Calculated properties

formula; space group; system; method; remark; highest optical phonon frequency at Γ [1/cm]
In3IrO; R-3c; -; SevenNet-0 (machine-learned potential); without LO-TO splitting; 263
ThCr2Si2-type Cu2BaS2; -; sheared by +3.6% between the [001] and [100] axes; MACE-MPA-0 (machine-learned potential); without LO-TO splitting; 257